## Cr1 Ru1 Ta6 in I4/mmm
HSE06 results
remark: doubtful: it includes the strain energy of another functional's geometry
formation energy: -0.11 eV per atom

## Cu4 Ge1 Se8 Sn1 Zn2 in Amm2
MACE-MPA-0 (machine-learned potential) results
formation energy: -0.38 eV per atom

## Ag4 Cu3 Pt1 in Pmmm
SevenNet-0 (machine-learned potential) results
formation energy: 0.07 eV per atom

## Ca2 O12 Pd2 Se1 Te1 in C2
optB86b-vdW results
remark: doubtful: it includes the strain energy of another functional's geometry
formation energy: -1.45 eV per atom

## TiTa4W5 in P4/mmm
PET-OMAD-S (machine-learned potential) results
formation energy: -0.04 eV per atom

## Bi1 Sb1 Se3 in Pmn2_1
SG4 results
remark: doubtful: it includes the strain energy of another functional's geometry
formation energy: -0.30 eV per atom

## Se8 V3 W1 in Cm
r2SCAN+rVV10 results
remark: doubtful: it includes the strain energy of another functional's geometry
formation energy: -0.77 eV per atom

## NaAgC2 in P4/mmm
r²SCAN results
formation energy: 0.30 eV per atom